Computed values

According to r2SCAN meta-GGA, As substituting for Se (AsSe) (site 3 of 10) in a sheet of PtSn2Hf2Se10 (10% As-doped) has a work function of 5.78 eV. At the HSE06 hybrid DFT level, the Ag5Pt(110) surface (No. 123) (t_film = 4.0 Å) (remark: doubtful) shows a work function of 4.58 eV. According to rVV10, a nanosheet of SnWNbS6 (No. 8) (2-layer) has a work function of 5.94 eV. At the HSE06 hybrid DFT level, the Rh2Sc3(0001) surface (No. 164) (t_film = 16.6 Å) shows a work function of 2.89 eV.